formula & system & functional & remark & result \\
\hline
subsurface N_i beneath Si/Ti-terminated Ti₅Si₃(0001) & the most weakly bound atom of an adsorbed layer of 4.2 N atoms/nm² (2 per cell), with the others left on the surface, most stable site 2.15 to 4.3 Å deep & rev-vdW-DF2 & - & N height above the topmost atoms of the clean surface -3.88 Å; shortest d(N–Ti) 2.14 Å; distance from N to its nearest N neighbor in the adlayer 4.60 Å; Bader effective charge of N -1.71 e \\
atomic N on the Si-terminated IrSi(011) surface & axes b < a < c, the most weakly bound atom of an adsorbed layer of 5.1 N atoms/nm² (4 per cell), with the others left on the surface, most stable site & rev-vdW-DF2 & the layer reconstructs the surface, and other reconstructions may be lower; metastable, as a structure with two adatoms bonded lies lower & N height above the topmost atoms of the clean surface 0.76 Å; shortest d(N–Si) 1.75 Å; shortest d(N–Ir) 2.07 Å; distance from N to its nearest N neighbor in the adlayer 4.00 Å; Bader effective charge of N -1.26 e \\